r²SCAN run on cubic gold (space group #225), in tension along [111], other stresses relaxed (remark: past the first instability in r2SCAN) finished: length of the most stretched Au–Au bond at 7.5% tensile strain = 3.042 Å, length of the most stretched Au–Au bond at 10% tensile strain = 3.087 Å, length of the most stretched Au–Au bond at 12.5% tensile strain = 3.133 Å, length of the most stretched Au–Au bond at 15% tensile strain = 3.181 Å, length of the most stretched Au–Au bond at 16.7% tensile strain = 3.214 Å, length of the most stretched Au–Au bond at 17.5% tensile strain = 3.229 Å